DFT results

polar orthorhombic hafnium dioxide (Pca21), Sr–H complex (Sr_Hf–H_i), charge -1, C1 symmetry, local vibrational mode: the 3rd highest of 3, a bend or wag of H across its bond to O
functional: RPBE at r2SCAN's lattice
remark: the structure may be metastable in r2SCAN; may lie within the host's longitudinal optical band
harmonic vibrational wavenumber: 802 1/cm

magnesia, N–N complex (N_O–N_O), charge +3, spin 1/2, about C2v symmetry, nucleus: O with 6 Mg at 2.07 to 2.15 Å, 2.87 Å from the atom with the most spin, mean of 4 alike
functional: DD-PBE0 on HSE06 geometries
Fermi contact hyperfine coupling a_iso of ¹⁷O: -2.98 MHz
axial component of the ¹⁷O hyperfine tensor, (A∥ − A_iso)/2: -1.31 MHz
¹⁷O NQCC: 0.46 MHz
spin density integrated over the atom's Voronoi cell: 0.006 electrons

titanium disilicide (Fddd), random distribution of Zn on the Si sublattice, defect-to-lattice-site ratio 6.2:100, corresponding to 9% of the silicon positions
functional: GGA-PBEsol
typical nearest-neighbor distance d(Zn–Zn): 3.12 Å
typical nearest-neighbor distance from Zn to Ti: 2.61 Å
typical nearest-neighbor distance from Zn to Si: 2.54 Å
typical nearest-neighbor distance d(Ti–Ti): 3.14 Å
typical nearest-neighbor distance from Ti to Si: 2.53 Å
typical nearest-neighbor distance d(Si–Si): 2.52 Å

Pt/Ru(0001) (single adatom, 1.5% biaxial tensile strain)
functional: r2SCAN+rVV10
nearest Ru neighbor distance at the minimum-energy binding site: 2.51 Å
adatom height at the lowest-energy site, relative to the outermost atom of the clean surface: 1.84 Å
net atomic charge from Bader analysis at the most stable site: -0.42 e
absolute Hirshfeld spin moment of the adatom at its most stable site: 0.00 Bohr magnetons
E(hcp) − E(fcc): -0.337 eV

amorphous Al2O3 with 7.2 OH per nm², surface Al atom (bonded to 4 O, and to O of the adsorbate; 1.7 Å below the adsorbate-free surface's top heavy atom) beside intact adsorbed Hf(OtBu)4, coverage 0.45 per nm²
functional: PBEsol ΔSCF on r2SCAN+rVV10 geometries
remark: its lab check passed, but had no case like this; one small patch, and a learned potential made the glass; the surface is metastable, as it has a lower form; partly dissociated, with a bond stretched by over 18%; a bond of the surface opens
XPS chemical shift of Al 2p3/2 from the substrate component: 0.39 eV

(101)-oriented alpha-cristobalite SiO2 with 4.9 Q3 Si-OH surface sites per nm², band of the O-H stretch of weakly hydrogen-bonded OH bonded to Si (one mode per cell) at the reacting site after the step O-HfCl3* + Me2NNH2 → O-HfCl2(NHNMe2)* + HCl (earlier: HfCl4 binds at O-H and loses Cl as HCl), A_cell = 1.6 nm²
functional: r2SCAN+rVV10
remark: the product may have lower forms
average length of the stretching bonds: 0.963 Å
longitudinal Cartesian force constant between the bonded atoms: 49.4 eV/Å²
hydrogen-bonding distance r(H···O): 2.49 Å

Li-doped rocksalt ZnO with 4.17% cation substitution and charge-compensating vacancies on 2.08% of the oxygen sites, no applied stress, one SQS realization with cell contents Zn46Li2O47
functional: GGA-PBEsol
remark: the same calculation in r2SCAN+rVV10 missed its lab check
energy above the wurtzite phase: 188.2 meV per formula unit

4H-carborundum, O–H complex (O_C–H_i), 4H polytype, -1 charge state, C site with 4 Si neighbors at 1.89 Å
functional: r2SCAN meta-GGA
remark: such values missed their lab check
ΔE_B(C 1s) w.r.t. perfect bulk (initial-state approx., 1 atom, 3.4 Å from defect center): -0.50 eV
initial-state ΔE_B(C 1s), defective minus perfect crystal, for a single atom 3.5 Å from the defect centre (lower signed value of 2 site types there): -0.53 eV
initial-state ΔE_B(C 1s) w.r.t. perfect crystal (one atom at r = 3.5 Å from defect center, higher-valued of 2 site types at this r): -0.32 eV
ΔE_B(C 1s) w.r.t. perfect bulk (initial-state approx., 1 atom, 3.6 Å from defect center): -0.56 eV

polar orthorhombic HfO2 (space group Pca2_1) with 6.25% of the cations replaced by Ba and 12.5% by Ta, stress-free, single Hf26Ta4Ba2O64 special quasirandom structure, collective polarization reversal through the Pbcm intermediate with oxygen crossing the cation planes
functional: DFT-LDA
remark: not checked against measurements
polarization switching barrier: 99.3 meV per formula unit
E_reversed − E_initial (dopants fixed in place): 2.6 meV per formula unit
spontaneous polarisation along c, taken as half the switched charge: 63.8 μC/cm²

heavily Pb-doped In2O3 (Ia-3) with 1.56% substitution on the In sublattice (4.8×10²⁰ cm⁻³), neutral dopant in a periodic supercell, site coordinated by 6 O, undoped r2SCAN lattice parameters, site symmetry 2, without SOC
functional: LAK on r2SCAN geometries
remark: the same calculation in HSE06 missed its lab check; another form is close in energy, and other methods may prefer it; the mass is rough, as the band is strongly mixed
electron Drude effective mass: 0.456 m_0
unscreened plasma frequency: 1.20 eV

a-GaZnO (Ga:Zn = 5:1), Zn atom (bonded to 4 O; 3.02 Å from the defect) at interstitial H (charge -1; as a hydroxyl; nearest metals Ga at 2.4 Å, Ga at 2.6 Å, Ga at 2.7 Å, Zn at 3.0 Å and Ga at 3.2 Å)
functional: r2SCAN meta-GGA
remark: not checked against measurements; a learned potential made the glass; metals trap two of the electrons; without the cell's charged background, about 0.2 eV higher per unit of positive charge; with the core hole its sign may differ
ΔE_B(Zn 1s, initial state) with respect to the pristine-film Zn average: -0.28 eV
initial-state ΔBE(Zn 1s) vs. the same atom without the defect: 0.22 eV

monoclinic zirconium oxide, Sb-on-Zr substitution, net magnetization 0 μB (q = +1), 1 μB (q = 0)
functional: r2SCAN meta-GGA
remark: one charge is never the lowest (negative U); this method missed its lab check
donor level (+/0) above E_v: 2.77 eV
donor level (+/0) below E_c: 1.38 eV

SiO2/Si3N4 stack, N atom (bonded to 1 H at 1.03 Å, 1 P at 1.64 Å and 1 Si at 1.79 Å; bonded to the added P; 0.5 Å into the amorphous Si3N4 from the interface) at a Si dangling bond (backed by three N) with P in place of the Si (charge +1; spin moment 1 μB; 2.0 Å into the amorphous Si3N4 from the interface) in a stack
functional: HSE06 hybrid DFT
remark: one small model of the interface
ground-state IAO charge of N: -0.94 e

Si3H8(ads) → SiH3SiHSiH3(ads) + H(ads) on Ni-terminated δ-Ni2Si(100) (axes b < a < c), Cl-precovered at 5.7 nm⁻², lateral cell area: 1.05 nm²
functional: r2SCAN+rVV10//rev-vdW-DF2
remark: the same calculation in rev-vdW-DF2 missed its lab check on clean surfaces' barriers; an adsorbed state may be short-lived; it may split as it lands
forward activation barrier from the adsorbed reactant: 0.25 eV

an N vacancy with added O near the interface of HfO2 on GaN(0001), 1.5 Å into the GaN from interface 1, the Ga face, (0001), of GaN against HfO2
functional: TASK
remark: one site in one model; a metastable level in HSE06; its depth differs with its charge; the same calculation in HSE06 missed its lab check
energy of the 0/-1 transition level relative to the valence-band edge of GaN: 2.51 eV

Cu (Fm-3m), ordered alloy with Ru on 1 of 16 Cu sites, neutral Cu15Ru cell of symmetry Im-3m, in tension along [110], other stresses relaxed
functional: r2SCAN meta-GGA
remark: run without spin, though a magnetic state lies lower at the highest stress
transverse strain perpendicular to the loading direction and to [001] at 1% tensile strain: 0.2 %
transverse strain perpendicular to the loading direction and to [001] at 2.5% tensile strain: 0.5 %
transverse strain perpendicular to the loading direction and to [001] at 5% tensile strain: 1.1 %
transverse strain perpendicular to the loading direction and to [001] at 6.2% tensile strain: 1.6 %
transverse strain perpendicular to the loading direction and to [001] at 6.8% tensile strain: 1.9 %
transverse strain perpendicular to the loading direction and to [001] at 7.5% tensile strain: 2.2 %

otherwise bare InP(110), reaction Ga(CH3)2* → GaCH3* + CH3* (decomposition of an adsorbed fragment; the group's CH3 moves to a surface In atom that is bonded to its site, and its Ga atom bonds to a surface P atom that is two bonds from its site) at two bonded surface atoms (In-CH3 and P-Ga(CH3)2), lateral cell area of 1.47 nm²
functional: r2SCAN+rVV10
ZPE correction to the barrier: -0.03 eV
zero-point energy correction to the reaction energy: -0.01 eV

free-standing ZrO2 slab (parent phase: antipolar orthorhombic Pbca, orientation: (001), cation layers: 6), Miller indices referred to the 10.1 × 5.3 × 5.1 Å cell, unpassivated, 1 Ge_Zr per 53 Å² surface cell, dopants in the outermost cation layer
functional: PBEsol on r2SCAN+rVV10 geometries
remark: the same calculation in r2SCAN+rVV10 missed its lab check
energy change on moving Ge from the film's middle to the site, negative if favorable: -1.138 eV per Ge

Al0.25Ga0.75N capped with Si3N4 on its polar surfaces, N vacancy (charge +3; 3.7 Å into the amorphous Si3N4 from the interface at the N face (000-1) of Al0.25Ga0.75N; nearest its centre are Si at 2.7 Å, N at 2.7 Å and N at 2.8 Å) in a stack
functional: PBEsol on HSE06 geometries
remark: atoms' shifts narrowly missed their lab check; one small model of the interface; includes a wider rearrangement of the stack; atoms move off their sites; a bond of the stack has broken
defect-induced initial-state Si 2p CLS of a single atom at 2.7 Å from the centre of the defect: 0.21 eV
defect-induced initial-state N 1s CLS of a single atom at 2.7 Å from the centre of the defect: 1.91 eV
initial-state N 1s core-level shift (CLS) in binding energy due to the defect for a single atom at 2.8 Å from its centre (lower in value of 2 inequivalent sites there): 0.86 eV
defect-induced initial-state N 1s binding-energy shift for one atom 2.8 Å from the defect center (higher-valued of 2 site types at that distance): 1.05 eV
initial-state N 1s core-level shift (CLS) in binding energy due to the defect for a single atom at 3.0 Å from its centre (lower in value of 2 inequivalent sites there): 0.76 eV
defect-induced initial-state N 1s binding-energy shift for one atom 3.0 Å from the defect center (higher-valued of 2 site types at that distance): 1.81 eV

conversion of [Hf(OH)6]²⁻ and C9H7NO to [Hf(C9H6NO)(OH)5]²⁻ and H2O in the aqueous phase, ligand, in any protonation state: 8-hydroxyquinolinate
functional: ωB97M-V/SMD//B3LYP-D4 with 12 explicit outer waters
remark: not checked against measurements, and ωB97M-V/SMD's mean absolute error on binding constants is 2.5 log units; a structure keeps a stray imaginary mode
base-10 logarithm of the equilibrium constant at 25 °C: 8.2
standard reaction free energy ΔG° at 25 °C: -47.0 kJ/mol

(111) face of silicon in which each topmost atom carries one CH3, F atom (bonded to C of the surface) of reacted ClF3 (split into ClF (with no bond to the surface), CH3F (with CH3 from the slab, with no bond to the surface) and F (on Si)), coverage = 0.87/nm2
functional: HSE06 ΔSCF on r2SCAN+rVV10 geometries
remark: not checked against measurements; other products may be lower; less sure, as electrons probably drifted into a level that the hole pulls down
F 1s binding energy shift with respect to the mean F bonded to Cl in the free ClF3 molecule (3 atoms): -1.69 eV

molybdenum monophosphide (P-6m2), vacancy-mediated migration of Ir, substituting for P, as a complex with a vacant P site
functional: PBEsol on r2SCAN geometries
remark: not checked against measurements; the host rearranges differently round the pair and the lone vacancy
solute–vacancy binding energy (positive = attractive): 0.51 eV

single Mg adatom on the Re(0001) surface
functional: transition-state theory on PBEsol with r2SCAN+rVV10's prefactor
remark: the same calculation in r2SCAN+rVV10 missed its lab check on barriers; only a scale, as the barrier is under 3 kT
surface-diffusion hop rate per path, lowest-barrier direction, 250 °C: 3.1e+11 s⁻¹
surface-diffusion hop rate per path, lowest-barrier direction, 400 °C: 5.1e+11 s⁻¹

O interstitial near the m-HfO2(001)/a-SiO2 interface, z = 5.4 Å into a-SiO2 (z = 0 at interface 2), nearest bonded atoms 2 Si at q = 0 and 2 Si at q = -2
functional: HSE06 hybrid DFT
remark: one site in one model; a metastable level; the defect moves or rebonds away from this site; not converged with the cell's size; this method missed its lab check
VBM-referenced vertical level of monoclinic HfO2, charge -1 to -2: 3.59 eV
energy gained by relaxing the defect in charge state -2 from the geometry of charge state -1: 1.90 eV
VBM-referenced vertical level of monoclinic HfO2, charge -2 to -1: 0.50 eV
energy gained by relaxing the defect in charge state -1 from the geometry of charge state -2: 1.19 eV
ΔQ (-1/-2): 3.1 amu^½ Å

zirconium trialuminide (I4/mmm), off-center substitutional H at the Al site, Al site, Wyckoff position 4d, Al3Zr-type (D0_23)
functional: RPBE
remark: not checked against measurements
E_f − E_f,min for H sites, Al-rich limit bounded by zero native defect formation energy: 2.02 eV
E_f − E_f,min for H sites, Zr-rich limit bounded by zero native defect formation energy: 1.12 eV
ΔE_f relative to the most stable H site (midpoint chemical potentials): 1.53 eV

γ-InSe (R3m) with 6.25 at.% of the In sublattice occupied by Cd (1.1×10^21 cm^-3), bulk, neutral dopants in a periodic supercell, site with 3 Se and 1 In neighbors below the layer midplane (along z), pristine r2SCAN+rVV10 lattice constants, 3m site symmetry, SOC neglected
functional: LAK on r2SCAN+rVV10 geometries
remark: not checked against measurements; another form is close in energy, and other methods may prefer it
magnetic moment per impurity atom: 0.70 Bohr magnetons
spin magnetic moment at the Cd site: 0.04 Bohr magnetons
magnetic moment on the neighbours of Cd: 0.21 Bohr magnetons

bixbyite indium sesquioxide (Ia-3), Mg–N complex (Mg_In–N_O), charge +1, spin 1/2, on the In site with 6 O at a mean 2.19 Å, about C1 symmetry, nucleus: In with 5 O at 2.08 to 2.20 Å, 3.06 Å from the atom with the most spin
functional: HSE06 hybrid DFT
e²Qq/h of ¹¹⁵In: -117 MHz
η: 0.86
spin density integrated over the atom's Voronoi cell: 0.003 electrons
l = 0 projected spin population in the atom's PAW sphere: -0.001 electrons
N_d↑ − N_d↓ in the atom's PAW sphere: 0.001 electrons

GeSi3 (P-4m2), Ni on Ge's site, an ordered alloy
functional: r2SCAN meta-GGA
minimum Ni–Si interatomic distance in charge state +1: 2.25 Å
displacement of Ni from the lattice site in charge state +1: 0.07 Å

Ni(CH2CHCH2)Cp adsorbed on Ni/Si-terminated NiSi(111) precovered with 5.2 Cl per nm², lateral cell area: 1.16 nm²
functional: RPBE//rev-vdW-DF2
remark: the same calculation in rev-vdW-DF2 missed its lab check on clean surfaces; the search may have missed a lower arrangement of the layer
E_f relative to CpNi(allyl)(g): 0.28 eV

gaseous CrO2Et2, name: diethyldioxochromium
functional: ωB97M-V//ωB97X-D3(BJ)
remark: not checked against measurements; unsure, as CCSD(T) disagrees
IE_ad (rearranged cation structure): 7.64 eV
EA_v: 2.15 eV
adiabatic electron affinity: 2.71 eV
vertical photodetachment energy of the anion: 3.10 eV

aqueous Si–O cleavage intermediate of Si(OH)2F-OSi(OH)3 (cluster model for SiO2) with F⁻ as the attacking species, no further explicit waters, etchant at 1 mol/L, associative path; at this point: adduct
functional: ωB97M-V/SMD//B3LYP-D4
Wiberg bond order between the central Si and the leaving O: 0.65
intrinsic atomic orbital partial charge on the central silicon atom: 1.95 e
IAO charge on the leaving O: -1.03 e

Nb5B6 (Cmmm), top surface (110), transport within that plane at right angles to [001], monocrystalline, completely diffuse boundary scattering, cell chosen with a < b
functional: r2SCAN + a Boltzmann size-effect model
remark: not checked against measurements; its bulk resistivity comes from a calculation that missed its lab check
electrical resistivity at T = 295 K for a square cross-section interconnect line with 5 nm width: 34.0 μΩ cm
electrical resistivity at T = 295 K for a square cross-section interconnect line with 10 nm width: 22.9 μΩ cm
electrical resistivity at T = 295 K for a square cross-section interconnect line with 20 nm width: 17.3 μΩ cm